Task: estimate the optB88-vdW result for HfIr3 (space group Pm-3m) (remark: without LO-TO splitting).
Answer: top zone-centre optical mode 170 cm-1

Task: estimate the GFN1-xTB (tight binding) result for SiGe3 (space group I-42d) (remark: without LO-TO splitting).
Answer: top zone-centre optical mode 317 cm-1

Task: estimate the HSE result for rhombohedral GaAlN2 (space group R3m, no. 160) (remark: without LO-TO splitting).
Answer: top zone-centre optical mode 809 cm-1

Q: What does vdW-DF-cx give for trigonal Zr2Te (space group P-3m1, no. 164) (remark: without LO-TO splitting)?
A: The top zone-centre optical mode is 249 cm-1.